Simulation summary

1. glassy InGaZnO₄, In atom (bonded to 5 O; to 6 O without the defect; 3.43 Å from the defect) at interstitial H (charge -1; as H on metal; nearest metals In at 1.7 Å, Ga at 1.9 Å, Ga at 2.9 Å, In at 3.4 Å and In at 3.5 Å): HSE06 on r²SCAN geometries (remark: such values missed their lab check, which had only other elements; a learned potential made the glass; usually not the lowest form at this charge) ¹¹⁵In C_Q 245 MHz